DFT results

According to PW91, Hf<sub>2</sub>ZrSn<sub>3</sub>N<sub>8</sub> (C2/m) (remark: doubtful: it includes the strain energy of another functional's geometry) has a mixing enthalpy with respect to R-3m Hf<sub>3</sub>Sn<sub>3</sub>N<sub>8</sub> and R-3m Zr<sub>3</sub>Sn<sub>3</sub>N<sub>8</sub> of 0.205 meV atom⁻¹.